DFT results

detailed balance with unit sticking on optB88-vdW//rev-vdW-DF2 run on CH2CCH2* on Ir(211) (remark: the same calculation in rev-vdW-DF2 missed its lab check on binding energies) finished: log10 of the desorption rate constant in s⁻¹ at 200 °C = -12.0, log10 of the desorption rate constant in s⁻¹ at 300 °C = -6.8, log10 of the desorption rate constant in s⁻¹ at 400 °C = -3.1
HSE06 on r2SCAN geometries run on low-density amorphous InGaZnO4 (5.24 g/cm³), O atom (bonded to 1 In, 2 Ga and 1 Zn; 3.06 Å from the defect) at an O vacancy holding one H (charge -1; as H on metal; the missing O was bonded to 1 Ga and 2 Zn; nearest metals Zn at 1.3 Å, Zn at 1.6 Å, Ga at 1.7 Å, In at 3.1 Å and Zn at 3.5 Å) (remark: such values missed their lab check; a learned potential made the glass; metals trap two of the electrons, and in HSE06 such forms are almost never as stable as charge +1) finished: ¹⁷O C_Q = 2.98 MHz
r2SCAN+rVV10 run on amorphous SiO2 film surface with an areal OH density of 4.1/nm², reaction O-[C4H12NSi]* + HfCp(OMe)3 → O-Hf(C5H5)(OMe)2* + [C4H12NSi]OMe (HfCp(OMe)3 = (cyclopentadienyl)trimethoxohafnium) at a full inhibitor layer of bis(dimethylamino)dimethylsilane (bound by SiMe2(NMe2)2 + H* → SiC4H12N* + C2H7N; 2.1 per nm²), A = 1.45 nm² per cell (remark: not checked against measurements; an unconfirmed saddle; one patch of a glass that a learned potential made; the slab has a lower form) finished: TS energy relative to separated reactants = 0.83 eV, reaction barrier from the adsorbed state = 1.59 eV
optB88-vdW//r2SCAN+rVV10 run on amorphous Al2O3 with 7.2 OH per nm², reaction OH* + CF3C2H4SH → C3H4F3S* + H2O, 1.11 nm² cell (remark: not checked against measurements; one patch of a glass that a learned potential made; the slab has a lower form) finished: reaction energy to the adsorbed products, relative to the separated reactants = -0.96 eV, energy of the separated products relative to the separated reactants = -0.08 eV, byproduct desorption energy, E_des = 0.89 eV
harmonic transition-state theory on r2SCAN+rVV10//rev-vdW-DF2 run on the reaction BOC(CH3)(CHC(CH3)(O))* → acac* + B* on Cu(111), acac: acetylacetonate (remark: the same calculation in rev-vdW-DF2 missed its lab check on barriers) finished: base-10 logarithm of the forward reaction rate constant in s⁻¹ at 200 °C = -7.2, base-10 logarithm of the forward reaction rate constant in s⁻¹ at 300 °C = -3.7, base-10 logarithm of the forward reaction rate constant in s⁻¹ at 400 °C = -1.3, common logarithm of the rate constant of the back reaction in s⁻¹ per site, at 300 °C and unit coverages = 9.1
RPBE ΔSCF on r2SCAN+rVV10 geometries run on gaseous isopropoxodimethylgallium (GaMe2(OiPr)), C atom (bonded to H, O and 2 C), free molecule (remark: its lab check passed, but lacked some of these elements) finished: C 1s binding energy (referenced to the vacuum level, calibrated to one measured line) = 291.52 eV, C 1s CLS relative to C coordinated to 4 H in an isolated CH4 molecule = 0.68 eV
optB86b-vdW on r2SCAN geometries run on Ti2N (space group P42/mnm), Ta impurity, Δμ_i ≤ 0 and vacancy E_f ≥ 0 as the only bounds on the rich limits, no limits from other compounds (remark: the same calculation in r2SCAN missed its lab check) finished: activation energy for Ti-vacancy-mediated diffusion at equilibrium under Ti-rich conditions, referenced to the most stable site = 6.74 eV, Q (V_Ti mechanism, equilibrium, N-rich, from the most stable site) = 4.57 eV
r2SCAN molecular dynamics run on GaAs (space group F-43m), recoiling As atom, bonded to 4 Ga, 144-atom cell at 0 K, kicked along [1 0.08 0.09], 55° from pointing at a bonded neighbour, on a line that passes 1.5 Å from the Ga atom 4.5 Å ahead, one trajectory after a recoil of 14.3 eV finished: potential energy increase ΔU with respect to the ideal lattice after 676.28 fs = 9.89 eV
transition-state theory on optB88-vdW//r2SCAN+rVV10 run on bare Ru(0001) slab, reaction AlH3(NMe3) → AlH2(NMe3)* + H* (AlH3(NMe3) = trihydrido(trimethylamine)aluminium) at a full inhibitor layer of aniline (bound by aniline → C6H6N* + ½ H2; 1.9 per nm²), 10 Pa gas pressure, 1.57 nm² cell (remark: not checked against measurements; no path to this product was searched; with estimated vibrations) finished: log10 of the reverse rate constant in s⁻¹ at 250 °C = 12.7
r2SCAN run on a Si vacancy near the interface of SiO2 on Si(001) (model 3), 4.8 Å into the Si from interface 2, at a site bonded to 4 Si (remark: one site in one model; a nearby site is lower; a lower state of another sort isn't counted; not converged with the cell's size; the same calculation in HSE06 missed its lab check) finished: effective U for charge state +1 = 0.23 eV
PBEsol run on S_Sc substitutional defect at the coincidence-site interface of Al3Sc(111) and Ta-terminated WC-structured TaN(0001), 0.87 nm² of interface per solute atom, surface cell ratio 1:4, relative rotation 0°, residual TaN strain -1.6% / -1.6% (remark: the same calculation in r2SCAN missed its lab check; an idealized interface, with no sites tried inside the TaN; the conductor would break within itself first) finished: ΔW_sep per solute atom (Rice-Wang), solute on the TaN fracture surface, negative for embrittlement = -2.08 eV
a collision-limit estimate on PBE0-D3(BJ) run on gas-phase reaction Si(nPr)F3 → SiF3 + nPr (remark: not checked against measurements) finished: maximum possible log10 k∞ at 200 °C, k∞ in s⁻¹ = -23.7, maximum possible log10 k∞ at 300 °C, k∞ in s⁻¹ = -16.0, maximum possible log10 k∞ at 400 °C, k∞ in s⁻¹ = -10.7